Simulation summary

| Formula | System | Theory | Remark | Change in adsorption energy from the clean surface (positive if weaker) [eV] |
|---|---|---|---|---|
| HI adsorbed on the Ru(0001) surface precovered with 11.8 × 10^14 F atoms/cm² | cell cross-section 1.02 nm^2 | optB88-vdW//rev-vdW-DF2 | the same calculation in rev-vdW-DF2 missed its lab check on clean surfaces; an adsorbed state may be short-lived | 0.21 |
| Mo(C6H6)(CO)3 on Mo(110) with 9.1 preadsorbed CO per nm² | cell cross-section 1.75 nm^2 | RPBE//rev-vdW-DF2 | the same calculation in rev-vdW-DF2 missed its lab check on clean surfaces; it may split as it lands | 1.59 |